According to HISS, C interstitial near the nitrided SiO2/4H-SiC interface on the polar faces (0.6 Å into the amorphous SiO2 from interface 2, the C face, (000-1), of 4H-SiC against nitrided SiO2, bonded to 1 N + 1 O + 1 Si at charge +2, bonded to 1 N + 1 O + 2 Si at charge -2) (remark: one site in one model; one charge is only metastable; includes a wider rearrangement of the stack; its depth differs with its charge; the same calculation in HSE06 missed its lab check) has a (+1/0) charge transition level above the VBM of 4H-SiC of -0.25 eV.